Calculated properties

1. PdNiGe2 (P21/m), Ga substituting for Ge (8-fold site), 25% Ga: PBEsol average DOS within approximately ±0.4 eV of the Fermi level 0.294 states/eV per atom